Within PBEsol, ZnAsP (P3m1) is found to have a formation energy from the elements of 0.1 eV per atom.
CCoHo (No. 131) was studied in SevenNet-l3i5 (machine-learned potential), where its mean atomic volume equals 15 A^3/atom.